According to r2SCAN, tantalum substituting for boron (Ta(B)) in cubic BAs (remark: the spin is unsure) has a m_loc(Ta), q = -1, PAW-sphere projection of 0.23 μ_B. According to r2SCAN, the tantalum interstitial (Ta(i)) in tetragonal perovskite BaTiO3 (remark: the perfect host is probably unstable at 0 K; a lower state may be missing; the spin is unsure; the guest may have taken a host atom's site; this charge state isn't settled) has a m_loc(Ta), q = +4, PAW-sphere projection of 0.00 μ_B. According to r2SCAN, tantalum substituting for gallium (Ta(Ga)) in monoclinic GaAl7N8 (gallium aluminum nitride) in Cm, no. 8 (alloy with an ordered atomic arrangement) (remark: the spin is unsure) has a m_loc(Ta), q = -1, PAW-sphere projection of 1.24 μ_B. According to r2SCAN, tantalum substituting for scandium (Ta(Sc)) in monoclinic ScAl7N8 (scandium aluminum nitride) in Cm, no. 8 (alloy with an ordered atomic arrangement) (remark: the spin is unsure) has a m_loc(Ta), q = -1, PAW-sphere projection of 1.12 μ_B. According to r2SCAN, tantalum substituting for yttrium (Ta(Y)) in rhombohedral YOF (remark: the spin is unsure) has a m_loc(Ta), q = -3, PAW-sphere projection of 0.65 μ_B.